- hydroxylated β-Ga2O3(010), with 5.8 terminal OH and 5.8 bridging OH per nm², Ga atom (in C2H6GaO; bonded to O and C, and to 2 O of the surface) of the adsorbed product of the step O-GaEt2* + H2O → O-GaEt(OH)* + C2H6 (earlier: GaEt3 binds at O-H and loses Et as C2H6), coverage 0.73 per nm²: PBEsol ΔSCF on r2SCAN+rVV10 geometries (remark: its lab check passed, but had no case like this; its calibration, in a metal, may not carry over; the product may have lower forms) Ga 2p3/2 BE (vs. E_vac of the adsorbate-free surface, one-point calibration to experiment) 1122.63 eV